Computed values

formula & space group & functional & result \\
\hline
Gd$_{2}$MgO$_{2}$Se$_{2}$ & P4$_{2}$/nmc, no. 137 & DFT (r2SCAN) & electron occupation of the 4p subshell per selenium atom 5.1; centre of gravity of the occupied Se 4p states with respect to the top of the valence band -1.77 eV \\
Y$_{6}$RhGa$_{2}$ & P-62m, no. 189 & DFT (r2SCAN) & λ$_{dip}$ (reflectance) 460 nm; reflectance at the dip 42 % \\